DFT results

Compound & Symmetry & Theory & Volume [Å³ per atom] \\
\hline
orthorhombic B1 N1 Nb2 & Cmcm & PBE & 11 \\